PET-MAD (a learned potential) predicts that B hopping along Ge(for Si⁰)-Si³⁺-O at a Si(110)/SiO2 interface, model E (entry 1: Si-Si 2.34 Å, Si-O-Si 115°) with charge +1 has an energy change in the hop of 0.294 eV and a migration barrier of 0.757 eV.
HSE06 predicts that carbon diffusing via Si⁰–Si³⁺–O at the SiO2/Si(110) interface strained by -3.5% (model A, entry 62: d(Si–Si) = 2.34 Å, ∠Si–O–Si = 150°) has an energy change in the hop of 3.58 eV and a migration barrier of 3.63 eV.
PET-MAD (a learned potential) gives S hopping along Ge(for Si¹⁺)-O-Si⁴⁺ at a Si(110)/SiO2 interface, model C (across 10: Si-O-Si 135°) an energy change in the hop of 0.540 eV and a migration barrier of 1.11 eV.
PET-MAD (a learned potential) gives O migration along the Si⁰–Si²⁺–O path at the Si(001)/SiO2 interface (model B, entry 44, Si–Si distance 2.35 Å, Si–O–Si angle 149°) an energy change in the hop of 5.70 eV and a migration barrier of 6.06 eV.
PET-MAD (a learned potential) gives the O jump for entry 9 (2.36 Å Si–Si bond, 138° Si–O–Si bridge) of the model A Si(001)–SiO2 interface, following Sn (in place of Si⁰), Si²⁺ and CH2 (in place of O) in that order an energy change in the hop of 0.745 eV and a migration barrier of 3.18 eV.
PET-MAD (a learned potential) gives tellurium migrating along Si⁰-Si¹⁺-PH, where PH takes the place of the oxygen atom, at the interface between (111)-oriented silicon and SiO2 (structure E, entry no. 21, 2.38 Å Si-Si bond, 127° Si-O-Si angle) an energy change in the hop of 0.123 eV and a migration barrier of 1.07 eV.
PET-MAD (a learned potential) gives O hopping along NH(for O)-Si⁴⁺-CH2(for O) in amorphous SiO2, model A (around 116: Si-O-Si 154° and 141°) an energy change in the hop of -1.82 eV and a migration barrier of 2.66 eV.
HSE06 (CP2K, on a learned potential's structure, auxiliary basis: admm-tz2p) gives Se migration along Si³⁺-O-Si⁴⁺ at the Si(001)/SiO2 interface (model A, across site 12, Si-O-Si angle 140°) an energy change in the hop of 0.0218 eV and a migration barrier of 1.41 eV.